Simulation summary

HSE06 hybrid DFT run on ordered Sc0.125Al0.875N (No. 8), Ce_Al defect, ordered compound, not a random alloy, Wyckoff site 2a, 4 × N at d_avg = 1.91 Å (remark: not checked against measurements) finished: emission width at 300 K (electron capture at charge +1) = 0.59 eV
HSE06 on r2SCAN+rVV10 geometries run on polar orthorhombic (Pca21) ZrO2 with Mg on 6.25% of the cation sites and compensating vacancies on 3.12% of the O sites, (001) film at 0% biaxial strain, one quasi-random Zr30Mg2O62 cell, uniform polarization reversal through the tetragonal structure (remark: not checked against measurements; the polar phase is strongly distorted; probably an upper bound) finished: switching barrier = 15.5 meV per formula unit
PBEsol on r2SCAN geometries run on interstitial Pt in amorphous W50Si20N30, geometry-optimized from the largest cavities, site average (remark: not checked against measurements; a learned potential made the glass) finished: solution energy (against bulk Pt) = -0.23 eV
r2SCAN molecular dynamics run on initially bare cubic TaN(100), then modified (added O: 5.2 per nm²), recoil ejection of N from the surface, outward normal impulse on the nitrogen atom, bound to the surface via 3 tantalum neighbors and recessed 0.81 Å from the highest atom, recoil energy 10.39 eV, one trajectory in a 0.77 nm² cell at 0 K finished: force pulling the N back (at 4.62 fs) = 4.93 eV/Å, force pulling the N back (at 9.91 fs) = 5.74 eV/Å, force pulling the N back (at 15.34 fs) = 2.99 eV/Å, force pulling the N back (at 23.05 fs) = 2.03 eV/Å, force pulling the N back (at 33.39 fs) = 1.43 eV/Å, force pulling the N back (at 43.34 fs) = 0.88 eV/Å
DFT (PBEsol) run on Na-substituted wurtzite ZnO, 8.33% on cation sites, with 4.17% of O sites vacant to compensate, cell relaxed to zero stress, single Zn44Na4O46 SQS, all units switched together via the layered hexagonal phase (remark: the same calculation in r2SCAN+rVV10 missed its lab check; real films switch at far lower fields) finished: intrinsic coercive field from the path's steepest slope (forward) = 18.1 MV/cm, intrinsic coercive field from the path's steepest slope (backward) = 18.2 MV/cm
RPBE on rescaled r2SCAN geometries run on CoSi2 (Fm-3m), interstitial He, under 1 bar of He, if no compound forms (remark: not checked against measurements) finished: log10 of the solubility in He atoms per host atom (100 °C) = -35.9, log10 of the solubility in He atoms per host atom (400 °C) = -23.0, log10 of the solubility in He atoms per host atom (800 °C) = -17.1
HSE06//r2SCAN+rVV10 run on GaN(10-10) with one OH on each top Ga and one H on each top N, after adsorption of 2.0 HF per nm², reaction HF(g) → HF(surface, split or whole), 0.99 nm² supercell (remark: not checked against measurements; a rebuilt layer, which a real surface needn't reach) finished: mean reaction energy (from zero up to this coverage) = -0.82 eV, mean reaction energy (from 1.0 per nm² up to this coverage) = -0.67 eV
PBEsol on rescaled r2SCAN geometries run on an extra O atom in amorphous Pd80Si20, mean over cells, without zero-point energy (remark: not checked against measurements; a learned potential made the glass) finished: solution energy at the most stable site (per atom, from triplet O2 gas) = -0.66 eV
DFT (PBEsol) run on Q³ α-cristobalite SiO2(101) surface (4.9 SiOH nm⁻²), band of the Si-O stretch of OH bonded to Si (mixed with the bend of OH bonded to Si; one mode per cell) at the reacting site after the step O-Hf(OMe)3* → O-HfH(OMe)2* + H2C=O (earlier: Hf(OMe)4 monomer binds at O-H and loses OMe as MeOH), 1.6 nm² surface cell (remark: another conformer than in r2SCAN+rVV10; the product may have lower forms) finished: mean length of the stretching bonds = 1.617 Å
DD-PBE0 run on H interstitial in amorphous In-Al-Zn-O (In:Al:Zn = 3:1:2) (remark: a learned potential made the glass; not checked against measurements) finished: standard deviation over sites of the lowest single-hop barrier (charge +1, the proton moves to another O) = 0.31 eV
HSE06 on r2SCAN geometries run on amorphous oxide of Ga and Zn in the atomic ratio 1:5, Zn atom (bonded to 3 O at 1.82 to 1.96 Å), pristine, quenched model 7 (remark: such values missed their lab check; a learned potential made the glass) finished: quadrupole coupling C_Q of ⁶⁷Zn = 55.7 MHz
r2SCAN+rVV10 run on aminated monoclinic-phase HfO2(001) surface with 3.8 nm⁻² bridging NH2 plus 3.8 nm⁻² bridging OH, band of the Hf-N stretch of NH bonded to three Hf (mixed with the bend of NH bonded to three Hf; the higher in wavenumber of 2 such; one mode per cell) at the reacting site after the step N-H* + HfCl4 → N-HfCl3* + HCl, 1.1 nm² surface cell (remark: such values missed their lab check in r2SCAN+rVV10; the product may have lower forms) finished: harmonic wavenumber = 661 cm-1
r2SCAN meta-GGA run on cubic SrTiO3 (Pm-3m) doped with La on 3.7% of the Sr sites (6.2×10²⁰ cm⁻³), regularly spaced neutral dopants, constrained to the pristine r2SCAN cell, no SO coupling (remark: the same calculation in HSE06 missed its lab check; forms that distort the whole host were lower) finished: computed change in the band gap on doping (between the host-like band edges) = 0.071 eV
HSE06 hybrid DFT run on cubic yttria (No. 206), Ti_Y defect, q = 0, S = 1/2, 6-fold coordinated Y site with a mean O–Y distance of 2.28 Å, approximate S6 symmetry finished: net spin on all the O atoms = 0.07 electrons, net spin on all the Ti atoms = 0.92 electrons, net spin on all the Y atoms = 0.01 electrons
r2SCAN meta-GGA run on an extra Sr atom in hydrogenated amorphous silicon, with 10% H, Fermi level at mid-gap (remark: not checked against measurements; a learned potential made the glass; no lower charge was tried) finished: most stable charge state = 0.00 e
r2SCAN ΔSCF run on amorphous oxide of Ga and Zn in the atomic ratio 1:1, Ga atom (neighbours O at 1.81, 1.81, 1.84 and 1.87 Å; nearest metal Zn at 2.81 Å), pristine, quenched model 8 (remark: not checked against measurements; a learned potential made the glass) finished: core-level Ga 2p binding-energy shift (relative to its element's mean in the defect-free film) = -0.11 eV